Simulation summary

| formula | space group | case | method | remark | result |
|---|---|---|---|---|---|
| Ba4Nb2O9 | P63/m | lead dopant on a barium site (site 3 of 3), 1 in every 8 substituted | HSE06@PBE | - | calculated width of the largest electronic gap close to E_F 4.335 eV; calculated HOMO-LUMO gap 4.335 eV |
| (100) Cr3Fe2 surface | C2/m | slab thickness = 17.1 Å | PBE | doubtful: it includes the strain energy of another functional's geometry | surface formation energy 3.4 J/m^2 |
| Ga3Al2As2P3 | Cm | - | PET-OMAD-S (machine-learned potential) | - | bulk modulus K 74 GPa |
| InGa5P6 | P3m1 | germanium dopant on a gallium site (site 3 of 5), 1 in every 15 substituted | LDA | - | calculated width of the largest electronic gap close to E_F 0.532 eV; calculated HOMO-LUMO gap 0.000 eV |
| hcp Cu | P63/mmc | (0001) surface, 6.2 Å film | PBEsol | - | average distance from each atom to its closest neighbor 2.505 Å; z_max − z_min of the slab's atomic positions 4.075 Å; minimum atomic pair distance r_min 2.505 Å |
| matlockite-type PbFBr | - | - | rev-vdW-DF2 | - | calculated energy gap 2.5 eV |
| CaF2 | Fm-3m | Si substituting for Ca, 1 in 8 | PBE | - | unit cell dimension a 5.552 Å; mean distance between the dopant and its 8 nearest neighbours 2.469 Å; change in cell volume per atom 2.336 % |
| (010) Ga3Al2P5 surface | Cm | slab thickness = 7.7 Å | LDA | - | surface formation energy 1.0 J/m^2 |
| TaNbSeSTe2 | - | 2D form | PBE+rVV10L | doubtful: it includes the strain energy of another functional's geometry | formation energy per atom -0.6 eV per atom |
| (0001) potassium phosphide surface | P63/mmc | slab thickness = 19.4 Å | RPBE | - | CBM depth below vacuum 1.5 eV |
| Ge2SeTe | Cm | (010) surface, 8.1 Å film | r2SCAN | - | average distance from each atom to its closest neighbor 2.589 Å; z_max − z_min of the slab's atomic positions 6.247 Å; minimum atomic pair distance r_min 2.475 Å |
| TaWC | P3m1 | neutral Ta-on-W antisite, 27-atom cell, from the pure elements | r2SCAN+SOC | doubtful: it includes the strain energy of another functional's geometry | defect formation enthalpy ΔH_f -1.0 eV |
| RuVF6Cl2 | Fm-3m | tantalum dopant on a ruthenium site, 1 in every 4 substituted | PBE | doubtful: the cells may be in different spin or electronic states, so their differences needn't come from the stated change | unit cell dimension a 8.084 Å; mean distance between the dopant and its 6 nearest neighbours 1.946 Å; change in cell volume per atom 2.639 % |
| NbV | - | (100)-oriented slab, around 8 angstroms thick, outermost vanadium swapped out for chromium | PBE | doubtful | total magnetic moment per atom 0.3 μB/atom |
| (100) ZrMoIr2Si2 surface | Pmn21 | slab thickness = 7.6 Å | r2SCAN | - | calculated energy gap 0.0 eV |
| (010) Si3GeSn2 surface | Cm | film thickness: 4.1 Å, termination: H | PBE | - | slab thickness between the outermost non-H nuclei 2.161 Å; d_min (non-H atoms only) 2.354 Å |